r²SCAN+D4 predicts that the rhodium telluride RhTe<sub>3</sub> [#62] has a mean atomic volume of 27.9 Å3/atom.